Computed values

1. Ca2Pt2Pd2P3 (I-4m2), (100) surface, 8.2 Å film: BLYP E_vac − E_F 3.9 eV
2. Ni8Ge (nickel germanide) (I4/mmm), substitutional Fe impurity at the Ni site (next to 1 Ge and 11 Ni), 1 in 24: PBEsol+DMFT largest long-lived d-shell local moment in the paramagnetic state 2.440 Bohr magnetons, largest instantaneous d-shell magnetic moment 2.693 Bohr magnetons